a (100)-oriented monoclinic TiO surface (t_film = 14.1 Å) was studied in PBEsol, where its mean NN distance equals 1.970 angstrom, its distance between the top and bottom atomic planes of the slab equals 12.91 angstrom and its closest atom–atom distance equals 1.812 angstrom.
Within PBEsol, a (001)-oriented film of MgO (thickness of about 10 Å, with substitution of the outermost Mg by Ni) is found to have a mean NN distance of 2.069 angstrom, a geometric thickness (center to center of the outermost atoms) of 8.409 angstrom and a separation between a replacement atom and the closest atom in the rest of the thin film of 2.057 angstrom.
Within PBE, the (001) surface of orthorhombic CuS (Cmcm) (5.5 Å film) is found to have a mean NN distance of 2.199 angstrom, a distance between the top and bottom atomic planes of the slab of 3.301 angstrom and a closest atom–atom distance of 2.199 angstrom.
Within PBE+D3(BJ), a 2D slab of monoclinic W2Mo2S5Se3 (Cm) (2 ML) is found to have a mean NN distance of 2.433 angstrom, a geometric thickness (center to center of the outermost atoms) of 9.705 angstrom and an average interlayer spacing of 6.214 angstrom.